Within PET-OMat-S (machine-learned potential), Pb2Fe2OS2F2 (I4/mmm) (at 6 GPa) is found to have a lowest optical phonon at the zone centre (negative if imaginary) of 52.15 cm⁻¹.
BIn4Sb5 (Imm2) (biaxially strained by +0.5% in the (001) plane) was studied in r2SCAN meta-GGA, where its lowest optical phonon at the zone centre (negative if imaginary) equals 36.45 cm⁻¹.
MoN4Ta2W (Pmm2) was studied in WC (remark: doubtful: it includes the strain energy of another functional's geometry), where its formation energy equals -0.84 eV/atom.
nickel germanate (Ni2GeO4) (Fd-3m) was studied in optB88-vdW+U, where its largest spin moment on one atom equals 1.754 μB. Experiment gives Ni2GeO4 (Fd-3m) an ordered moment of 2.2 μB (spinel, for Ni, neutron diffraction).
Within HSE12s, CuNiSn4 (P4/mmm) is found to have a volume of 21.1 Å³/atom.
InAlSb2 (P4/mmm) was studied in BEEF-vdW, where its calculated band gap equals 0.00 eV.
S3Te2Zn5 (C2) was studied in DFT (PBEsol), where its static dielectric constant equals 10.5.
CuNiSn (P4/nmm) was studied in DFT (PBEsol), where its calculated band gap equals 0.00 eV.
BaFSe2Y (P4/mmm) (biaxially strained by -3% in the (001) plane) was studied in DFT (PBEsol), where its lowest optical phonon at the zone centre (negative if imaginary) equals 33.24 cm⁻¹, its mean electronic relative permittivity equals 6.001, its long-wavelength refractive index (mean over directions) equals 2.450 and its birefringence (extraordinary less ordinary index) equals -0.413.
Within HSE06 hybrid DFT, BeCd3S2Se2 (R3m) is found to have a formation energy of -0.76 eV/atom.
Ag2K (Imma) (using the KIn2 cell parameters) was studied in r2SCAN meta-GGA, where its mean distance to the nearest neighbour equals 3.111 Å and its mean distance from the Ag site to its 4 nearest neighbours equals 2.998 Å.
Mo2Ru (Cmme) was studied in GAM, where its density of states within about 0.2 eV of the Fermi level equals 1.136 states/eV per atom.
SSe3Te2Zr3 (P3m1) was studied in r2SCAN+D3(BJ), where its density equals 5.494 g/cm³, its mean distance to the nearest neighbour equals 2.707 Å, its lattice constant a equals 3.826 Å, its lattice constant c equals 19.03 Å and its mean distance from the Zr site to its 6 nearest neighbours equals 2.740 Å.
Within DFT (PBEsol), Ge3Sn (P3m1) is found to have a density of states within about 0.2 eV of the Fermi level of 0.203 states/eV per atom.
Ga2MgSc3 (P4/mmm) was studied in r2SCAN+D3(BJ), where its density of states within about 0.2 eV of the Fermi level equals 0.568 states/eV per atom.
Within DFT-LDA, Ga2Li2S3Se (C2) is found to have a formation energy of -1.07 eV/atom.